Formula	Case	Theory	Remark	Result
hydroxylated monoclinic HfO2(001), with 7.6 bridging OH per nm²	etch step *Hf + *OH + HI(g) → *Hf-I + H2O(g) (HI turning OH into H2O), 1.06 nm^2 surface supercell	transition-state theory on rev-vdW-DF2//r²SCAN+rVV10	not checked against measurements; a barrierless path may exist; the products lie above the transition state	common logarithm of the reaction frequency per free site in s⁻¹ at 250 °C, gas supplied at 1 Torr 4.6; common logarithm of the reaction frequency per free site in s⁻¹ at 600 °C, gas supplied at 1 Torr 3.8; log10 of the surface reaction rate constant in s⁻¹ at 25 °C, from the adsorbed state 10.5; log10 of the surface reaction rate constant in s⁻¹ at 250 °C, from the adsorbed state 11.1; log10 of the surface reaction rate constant in s⁻¹ at 600 °C, from the adsorbed state 11.4
F-terminated Si(100)-(2×1) (one F per dimer atom)	etch step (*Ge)2(*SiF)SiF + HF(g) → (*Ge)(*SiF)SiF2 + *GeH (HF breaking the Si-Ge back bond; Ge in place of two of the site's Si neighbours), supercell cross-section 1.18 nm²	transition-state theory on HSE06-D3(BJ)//r²SCAN+rVV10	r2SCAN+rVV10 missed its lab check on barriers	decadic logarithm of the barrier-crossing frequency per vacant site in s⁻¹ from the gas at 1 Torr and 25 °C -17.8; decadic logarithm of the barrier-crossing frequency per vacant site in s⁻¹ from the gas at 1 Torr and 250 °C -9.0; decadic logarithm of the barrier-crossing frequency per vacant site in s⁻¹ from the gas at 1 Torr and 600 °C -4.2; log10 k (k in s⁻¹, reaction from the adsorbed state, 25 °C) -13.1; log10 k (k in s⁻¹, reaction from the adsorbed state, 250 °C) -2.4; log10 k (k in s⁻¹, reaction from the adsorbed state, 600 °C) 3.3
(0001) face of beta-Si3N4 carrying 6.0 NH2 and 6.0 NH groups per square nanometer	etch step (*N)2(*NH)TiF + H2O(g) → (*N)2TiF(OH)···*NH2 (H2O adding across the Ti-N back bond (to *NH); Ti in place of the reacting Si atom), supercell cross-section 1.50 nm²	transition-state theory on HSE06-D3(BJ)//r²SCAN+rVV10 with a CCSD(T) cluster correction	r2SCAN+rVV10 missed its lab check on barriers	decadic logarithm of the barrier-crossing frequency per vacant site in s⁻¹ from the gas at 1 Torr and 25 °C -3.3; decadic logarithm of the barrier-crossing frequency per vacant site in s⁻¹ from the gas at 1 Torr and 250 °C -1.2; decadic logarithm of the barrier-crossing frequency per vacant site in s⁻¹ from the gas at 1 Torr and 600 °C 0.0; log10 k (k in s⁻¹, reaction from the adsorbed state, 25 °C) -1.1; log10 k (k in s⁻¹, reaction from the adsorbed state, 250 °C) 4.2; log10 k (k in s⁻¹, reaction from the adsorbed state, 600 °C) 7.0
low-cristobalite SiO2(101) with 4.9 single silanol groups per square nanometre	reaction O-SiH(NMe2)2* + H2O2 → O-Si(NMe2)2(OH)* + H2O (oxidant's insertion; following O-H* + SiH(NMe2)3 → O-SiH(NMe2)2* + HNMe2; the grafted Si is bonded to one O of the surface), periodic surface cell, 1.63 nm²	transition-state theory on rev-vdW-DF2//r²SCAN+rVV10	not checked against measurements	log10 of the number of barrier crossings per second per free site from the gas at 1 Torr, 100 °C 0.7; log10 of the number of barrier crossings per second per free site from the gas at 1 Torr, 200 °C 0.9; log10 of the number of barrier crossings per second per free site from the gas at 1 Torr, 300 °C 1.1; log10 of the number of barrier crossings per second per free site from the gas at 1 Torr, 400 °C 1.3; log10 of the surface reaction rate constant in s⁻¹, starting from the adsorbed state, at 100 °C 4.2; log10 of the surface reaction rate constant in s⁻¹, starting from the adsorbed state, at 200 °C 6.1
clean Cu(111)	reaction B2H6 → H* + B2H5* (dissociative adsorption), periodic surface cell, 0.88 nm²	transition-state theory on r²SCAN+rVV10	this method missed its lab check on barriers	log10 of the number of barrier crossings per second per free site from the gas at 1 Torr, 100 °C 2.3; log10 of the number of barrier crossings per second per free site from the gas at 1 Torr, 200 °C 2.2; log10 of the number of barrier crossings per second per free site from the gas at 1 Torr, 300 °C 2.3; log10 of the number of barrier crossings per second per free site from the gas at 1 Torr, 400 °C 2.3; log10 of the surface reaction rate constant in s⁻¹, starting from the adsorbed state, at 100 °C 9.0; log10 of the surface reaction rate constant in s⁻¹, starting from the adsorbed state, at 200 °C 9.7
Ge(110) surface with its remaining dangling bonds terminated by H	reaction SnH4(g) → SnH3* + H* (dissociative adsorption) at two bonded surface atoms (bare Ge and bare Ge), periodic surface cell, 1.36 nm²	transition-state theory on HSE06-D3(BJ)//r²SCAN+rVV10 with a CCSD(T) cluster correction	r2SCAN+rVV10 missed its lab check on barriers	log10 of the number of barrier crossings per second per free site from the gas at 1 Torr, 300 °C 2.8; log10 of the number of barrier crossings per second per free site from the gas at 1 Torr, 400 °C 2.7; log10 of the number of barrier crossings per second per free site from the gas at 1 Torr, 500 °C 2.7; log10 of the surface reaction rate constant in s⁻¹, starting from the adsorbed state, at 300 °C 8.7; log10 of the surface reaction rate constant in s⁻¹, starting from the adsorbed state, at 400 °C 9.2; log10 of the surface reaction rate constant in s⁻¹, starting from the adsorbed state, at 500 °C 9.6
H-covered Si(001)-2×1	reaction GaCH3(g) + H* → GaH(CH3)* (insertion in a surface bond) at a surface Ge atom next to Si, 2.36 nm² cell	transition-state theory on r²SCAN+rVV10	not checked against measurements	log10 of the number of barrier crossings per second per free site from the gas at 1 Torr and 400 °C 1.7; log10 of the number of barrier crossings per second per free site from the gas at 1 Torr and 600 °C 2.1; log10 of the number of barrier crossings per second per free site from the gas at 1 Torr and 800 °C 2.3; log10 of the number of barrier crossings per second per free site from the gas at 1 Torr and 1000 °C 2.5; base-10 logarithm of the forward reaction rate constant (s⁻¹) from the adsorbed complex at 400 °C 6.7; base-10 logarithm of the forward reaction rate constant (s⁻¹) from the adsorbed complex at 600 °C 7.9
bare (10-10)-oriented GaN substrate	etch step *NH + HF(g) → F (on 1 Ga) + *NH-H (HF splitting its H-F bond; once the site has reacted with 1 HF), supercell cross-section 0.99 nm²	transition-state theory on rev-vdW-DF2//r²SCAN+rVV10	not checked against measurements; a higher saddle may lie on the way	decadic logarithm of the barrier-crossing frequency per vacant site in s⁻¹ from the gas at 1 Torr and 250 °C 4.2; decadic logarithm of the barrier-crossing frequency per vacant site in s⁻¹ from the gas at 1 Torr and 600 °C 3.6; log10 k (k in s⁻¹, reaction from the adsorbed state, 25 °C) -2.1; log10 k (k in s⁻¹, reaction from the adsorbed state, 250 °C) 4.4; log10 k (k in s⁻¹, reaction from the adsorbed state, 600 °C) 7.9
F-covered monoclinic ZrO2(-111), 18.0 F atoms/nm²	ligand transfer F* + AlCl(CH3)2 → Cl* + AlF(CH3)2, which hands Cl to a top Zr atom (originally bonded to 5 F and 3 O), 1.33 nm^2 surface supercell	transition-state theory on rev-vdW-DF2//r²SCAN+rVV10	r2SCAN+rVV10 missed its lab check on barriers; a higher saddle may lie on the way; the barrier may be largely the molecule's release from another site; the products lie above the transition state; the starting site has a lower form; the surface is metastable, as it has a lower form	common logarithm of the reaction frequency per free site in s⁻¹ at 150 °C, gas supplied at 1 Torr 4.3; common logarithm of the reaction frequency per free site in s⁻¹ at 250 °C, gas supplied at 1 Torr 3.5; common logarithm of the reaction frequency per free site in s⁻¹ at 350 °C, gas supplied at 1 Torr 2.9; log10 of the surface reaction rate constant in s⁻¹ at 150 °C, from the adsorbed state 4.5; log10 of the surface reaction rate constant in s⁻¹ at 250 °C, from the adsorbed state 6.1; log10 of the surface reaction rate constant in s⁻¹ at 350 °C, from the adsorbed state 7.2
bare TiN(100) facet	reaction H2 → H* + H* (dissociative adsorption), periodic surface cell, 1.16 nm²	transition-state theory on r²SCAN+rVV10	this method missed its lab check on barriers	log10 of the number of barrier crossings per second per free site from the gas at 1 Torr, 100 °C -5.7; log10 of the number of barrier crossings per second per free site from the gas at 1 Torr, 200 °C -3.7; log10 of the number of barrier crossings per second per free site from the gas at 1 Torr, 300 °C -2.4; log10 of the number of barrier crossings per second per free site from the gas at 1 Torr, 400 °C -1.5
H-covered 4H-SiC(000-1) with bilayer steps	reaction CH3(g) + H* → CH4(g) (abstraction by a radical) at a surface Si atom at a step's edge, 2.62 nm² cell	transition-state theory on rev-vdW-DF2//r²SCAN+rVV10	r2SCAN+rVV10 missed its lab check on barriers	log10 of the number of barrier crossings per second per free site from the gas at 1 Torr, 1100 °C 4.3; log10 of the number of barrier crossings per second per free site from the gas at 1 Torr, 1350 °C 4.4; log10 of the number of barrier crossings per second per free site from the gas at 1 Torr, 1600 °C 4.5
otherwise H-covered InN(0001)	reaction Al(CH3)3(g) + NH2* → NH(Al(CH3)2)* + CH4(g) (exchange with a surface group; the two bonds swap partners) at a surface In atom, H on three top atoms in four, a neighbouring In bears H, 1.30 nm² cell	transition-state theory on RPBE//r²SCAN+rVV10	not checked against measurements; other bonds change too; the surface rearranged as it relaxed	log10 of the number of barrier crossings per second per free site from the gas at 1 Torr, 400 °C -5.5; log10 of the number of barrier crossings per second per free site from the gas at 1 Torr, 550 °C -4.4; log10 of the number of barrier crossings per second per free site from the gas at 1 Torr, 700 °C -3.6
fluorinated wz-ZnO(10-10), 11.9 F nm⁻²	ligand transfer F* + SiHCl(CH3)2 → H* + SiFCl(CH3)2, which hands H to a top Zn atom (originally bonded to 4 F and 1 O), 1.34 nm^2 surface supercell	transition-state theory on r²SCAN+rVV10	this method missed its lab check on barriers; other bonds change too; the surface is metastable, as it has a lower form	common logarithm of the reaction frequency per free site in s⁻¹ at 150 °C, gas supplied at 1 Torr 0.4; common logarithm of the reaction frequency per free site in s⁻¹ at 250 °C, gas supplied at 1 Torr 0.4; common logarithm of the reaction frequency per free site in s⁻¹ at 350 °C, gas supplied at 1 Torr 0.4; log10 of the surface reaction rate constant in s⁻¹ at 150 °C, from the adsorbed state 5.6; log10 of the surface reaction rate constant in s⁻¹ at 250 °C, from the adsorbed state 6.9; log10 of the surface reaction rate constant in s⁻¹ at 350 °C, from the adsorbed state 7.8